Calculated properties

When Rh4Sn3Pb5 [P-43m] is calculated with r2SCAN (remark: doubtful), the energy of mixing from RhSn2 and RhPb2 in the Fm-3m structure is 24.72 meV/atom.